Simulation summary

Q: What does r2SCAN give for K at an W site in a-W2C (averaged over the different sites) (remark: a learned potential made the glass)?
A: The Q_B(K) is 0.56 e, the volume assigned to potassium by Bader partitioning of the charge density is 13.1 Å3, the atomic magnetic moment of K is 0 Bohr magnetons and the minimum interatomic distance to K is 2.53 Å.

Q: What does r2SCAN give for an O atom (bonded to 2 In and 1 Ga; 3.38 Å from the defect) at an O vacancy with one H 2.8 Å away (charge -1; as H on metal; the missing O was bonded to 2 In and 2 Ga; the metals nearest to the vacant site are In at 1.8 Å, Ga at 1.9 Å, In at 2.2 Å, Ga at 2.5 Å and Ga at 3.6 Å) in amorphous indium-gallium oxide (2:1 In:Ga) (remark: not checked against measurements; a learned potential made the glass; metals trap two of the electrons, and in HSE06 such forms are almost never as stable as charge +1; includes a lasting rearrangement of the glass; without the cell's charged background, about 0.2 eV higher per unit of positive charge; with the core hole its sign may differ)?
A: The initial-state O 1s core-level shift (CLS) from the mean O binding energy in the defect-free film is -0.31 eV and the initial-state contribution to the O 1s binding energy shift, referenced to the same atom with no defect present is -0.06 eV.

Task: estimate the ωB97M-V with measured sublimation enthalpies result for the reaction WH2Cp2(g) + 4/3 (CH3)2NNH2(g) → W(s) + 2 cyclo[CH2CH2CH2CHCH](g) + 4/3 CH3NCH2(g) + 2/3 N2(g) (remark: this method missed its lab check).
Answer: ΔH_r at 298 K -2.30 eV

Task: estimate the TASK result for the F-decorated V_O near the interface of SiO2 on the polar faces of 4H-polytype SiC (0.7 Å deep in amorphous SiO2 measured from interface 2, SiO2 on the (000-1) C face of 4H-SiC) (remark: one site in one model; one charge is only metastable; its depth differs with its charge; the same calculation in HSE06 missed its lab check).
Answer: ε(+1/0) − E_VBM, 4H-SiC -0.79 eV